Formula; Symmetry; System; Functional; Remark; Result
LaMoN3; R3c; temperature: 300; r2SCAN; -; "lattice thermal conductivity in its best direction at 300 K by the Boltzmann equation in r2SCAN 5.49 W/(m K); mean lattice thermal conductivity with one isotope of each element at 300 K by the Boltzmann equation in r2SCAN 5.29 W/(m K); share of the heat-carrying phonons' scattering that is by four-phonon collisions at 300 K by the Boltzmann equation in r2SCAN 4.5 %; free path beyond which half of the heat is carried at 300 K by the Boltzmann equation in r2SCAN 19.2 nm; lattice thermal conductivity along a at 300 K by the Boltzmann equation in r2SCAN 5.49 W/(m K); lattice thermal conductivity along b at 300 K by the Boltzmann equation in r2SCAN 5.49 W/(m K)"
LaMnAsO6; P312; temperature: 300; r2SCAN; without scattering by spins; "lattice thermal conductivity in its best direction at 300 K by the Boltzmann equation in r2SCAN 10.87 W/(m K); mean lattice thermal conductivity with one isotope of each element at 300 K by the Boltzmann equation in r2SCAN 9.80 W/(m K); lattice thermal conductivity along a at 300 K by the Boltzmann equation in r2SCAN 10.87 W/(m K); lattice thermal conductivity along b at 300 K by the Boltzmann equation in r2SCAN 10.87 W/(m K); lattice thermal conductivity along c at 300 K by the Boltzmann equation in r2SCAN 7.64 W/(m K)"
Pb2P2Se6 (lead selenohypodiphosphate); R-3; temperature: 300; r2SCAN+rVV10; -; "lattice thermal conductivity in its best direction at 300 K by the Boltzmann equation in r2SCAN 0.91 W/(m K); mean lattice thermal conductivity with one isotope of each element at 300 K by the Boltzmann equation in r2SCAN 0.76 W/(m K); share of the heat-carrying phonons' scattering that is by four-phonon collisions at 300 K by the Boltzmann equation in r2SCAN 10.2 %; free path beyond which half of the heat is carried at 300 K by the Boltzmann equation in r2SCAN 19.0 nm; lattice thermal conductivity along a at 300 K by the Boltzmann equation in r2SCAN 0.91 W/(m K); lattice thermal conductivity along b at 300 K by the Boltzmann equation in r2SCAN 0.91 W/(m K)"
MgB2O4; I-4; temperature: 300; r2SCAN; -; "lattice thermal conductivity in its best direction at 300 K by the Boltzmann equation in r2SCAN 9.33 W/(m K); mean lattice thermal conductivity with one isotope of each element at 300 K by the Boltzmann equation in r2SCAN 8.70 W/(m K); share of the heat-carrying phonons' scattering that is by four-phonon collisions at 300 K by the Boltzmann equation in r2SCAN 22.0 %; free path beyond which half of the heat is carried at 300 K by the Boltzmann equation in r2SCAN 9.5 nm; lattice thermal conductivity along a at 300 K by the Boltzmann equation in r2SCAN 9.33 W/(m K); lattice thermal conductivity along b at 300 K by the Boltzmann equation in r2SCAN 9.33 W/(m K)"
HfGe2N4; P-3m1; temperature: 300; r2SCAN+rVV10; -; "lattice thermal conductivity in its best direction at 300 K by the Boltzmann equation in r2SCAN 66.87 W/(m K); mean lattice thermal conductivity with one isotope of each element at 300 K by the Boltzmann equation in r2SCAN 51.63 W/(m K); share of the heat-carrying phonons' scattering that is by four-phonon collisions at 300 K by the Boltzmann equation in r2SCAN 2.0 %; free path beyond which half of the heat is carried at 300 K by the Boltzmann equation in r2SCAN 111.6 nm; lattice thermal conductivity along a at 300 K by the Boltzmann equation in r2SCAN 66.87 W/(m K); lattice thermal conductivity along b at 300 K by the Boltzmann equation in r2SCAN 66.87 W/(m K)"
Be2SiO4; Pc; temperature: 300; r2SCAN; -; "lattice thermal conductivity in its best direction at 300 K by the Boltzmann equation in r2SCAN 95.80 W/(m K); mean lattice thermal conductivity with one isotope of each element at 300 K by the Boltzmann equation in r2SCAN 78.10 W/(m K); share of the heat-carrying phonons' scattering that is by four-phonon collisions at 300 K by the Boltzmann equation in r2SCAN 1.6 %; free path beyond which half of the heat is carried at 300 K by the Boltzmann equation in r2SCAN 150.6 nm; lattice thermal conductivity along a at 300 K by the Boltzmann equation in r2SCAN 76.20 W/(m K); lattice thermal conductivity along b at 300 K by the Boltzmann equation in r2SCAN 60.34 W/(m K)"
Zr4O5N2; I4cm; -; r2SCAN; -; lattice thermal conductivity in its best direction at 300 K by the Boltzmann equation in r2SCAN 7.06 W/(m K)
BeGeN2; I-42d; temperature: 300; r2SCAN; -; "lattice thermal conductivity in its best direction at 300 K by the Boltzmann equation in r2SCAN 88.18 W/(m K); mean lattice thermal conductivity with one isotope of each element at 300 K by the Boltzmann equation in r2SCAN 95.26 W/(m K); share of the heat-carrying phonons' scattering that is by four-phonon collisions at 300 K by the Boltzmann equation in r2SCAN 1.2 %; free path beyond which half of the heat is carried at 300 K by the Boltzmann equation in r2SCAN 256.8 nm; lattice thermal conductivity along a at 300 K by the Boltzmann equation in r2SCAN 74.18 W/(m K); lattice thermal conductivity along b at 300 K by the Boltzmann equation in r2SCAN 74.18 W/(m K)"
CuHg2AlTe4; Pmn21; -; r2SCAN+rVV10; -; lattice thermal conductivity in its best direction at 300 K by the Boltzmann equation in r2SCAN 1.34 W/(m K)
Si2Te3 (disilicon tritelluride); P1; temperature: 300; r2SCAN+rVV10; -; "lattice thermal conductivity in its best direction at 300 K by the Boltzmann equation in r2SCAN 1.10 W/(m K); mean lattice thermal conductivity with one isotope of each element at 300 K by the Boltzmann equation in r2SCAN 0.82 W/(m K); share of the heat-carrying phonons' scattering that is by four-phonon collisions at 300 K by the Boltzmann equation in r2SCAN 16.9 %; free path beyond which half of the heat is carried at 300 K by the Boltzmann equation in r2SCAN 34.4 nm; lattice thermal conductivity along a at 300 K by the Boltzmann equation in r2SCAN 1.10 W/(m K); lattice thermal conductivity along b at 300 K by the Boltzmann equation in r2SCAN 0.49 W/(m K)"
MgHgAs8; P21; temperature: 300; r2SCAN; -; "lattice thermal conductivity in its best direction at 300 K by the Boltzmann equation in r2SCAN 0.68 W/(m K); mean lattice thermal conductivity with one isotope of each element at 300 K by the Boltzmann equation in r2SCAN 0.62 W/(m K); share of the heat-carrying phonons' scattering that is by four-phonon collisions at 300 K by the Boltzmann equation in r2SCAN 19.1 %; free path beyond which half of the heat is carried at 300 K by the Boltzmann equation in r2SCAN 11.0 nm; lattice thermal conductivity along a at 300 K by the Boltzmann equation in r2SCAN 0.68 W/(m K); lattice thermal conductivity along b at 300 K by the Boltzmann equation in r2SCAN 0.53 W/(m K)"
MoBO3; R-3c; temperature: 300; r2SCAN; without scattering by spins; "lattice thermal conductivity in its best direction at 300 K by the Boltzmann equation in r2SCAN 34.18 W/(m K); mean lattice thermal conductivity with one isotope of each element at 300 K by the Boltzmann equation in r2SCAN 35.42 W/(m K); lattice thermal conductivity along a at 300 K by the Boltzmann equation in r2SCAN 34.18 W/(m K); lattice thermal conductivity along b at 300 K by the Boltzmann equation in r2SCAN 34.18 W/(m K); lattice thermal conductivity along c at 300 K by the Boltzmann equation in r2SCAN 30.62 W/(m K)"